[r2SCAN meta-GGA] an extra Sn atom in hydrogenated amorphous silicon carbonitride (SiCN:H) with 21% H, charge +1, mean over cells' lowest sites (remark: this method missed its lab check; the glass is a bond-switching model; the guest binds to a flaw of the glass in some cells; charge or spin leaves the guest in some cells): shortest interatomic distance from Sn = 2.01 Å